First-principles data

At the rMS-RPBEl level, Mo4Hf2CN5 [No. 5] shows an average DOS within approximately ±0.4 eV of the Fermi level of 0.357 states/eV per atom.

According to DFT (PBEsol), HoPtSi [Pnma] has a volume per atom of 18.1 Å³/atom.

According to hybrid DFT (HSE06), Ga2CuSc2(100) [No. 127] (6.4 Å thick layer) has a calculated band gap E_g of 0.00 eV.

At the PET-OMat-S (machine-learned potential) level, the neutral Al vacancy (VAl) (site 4 of 5) in Al5Ga2As7 [No. 160] (42-atom simulation cell, with respect to the elemental phases) shows a formation energy E_f of 3.84 eV.

At the mBEEF level, a sheet of AsP [C2/m] (3 layers) shows an electron affinity χ of 4.38 eV.

At the PET-MAD-S 1.6 (machine-learned potential) level, the neutral Ir vacancy (VIr) in Ir2Nb2Ca [No. 139] (25-atom simulation cell, with respect to the elemental phases) shows a formation energy E_f of 3.85 eV.

According to hybrid DFT (HSE06), Pd2Se3(010) [No. 60] (13.0 Å thick layer) has a calculated band gap E_g of 0.00 eV.

According to r2SCAN+SOC, MAX-phase GaV2C(11-20) (5.8 Å thick layer) has a work function φ of 3.90 eV.

At the HISS level, TlLu2F7 [No. 65] shows a calculated minimum direct energy gap of 7.354 eV.

At the DFT (PBEsol) level, the neutral O vacancy (VO) (site 6 of 8) in Na2Te3Mo3O16 [No. 5] (24-atom supercell) (remark: doubtful: the result may have an error that comes from the set-up or the analysis) shows a maximum atom-resolved spin moment of 0.453 Bohr magnetons.

According to hybrid DFT (HSE06), Bi2In8Au(100) [No. 12] (8.5 Å thick layer) has a work function φ of 3.68 eV.

According to r2SCAN+SOC, RhKCs2F6(110) [No. 225] (6.4 Å thick layer) (remark: doubtful: it includes the strain energy of another functional's geometry) has a surface energy γ of 0.38 J/m^2.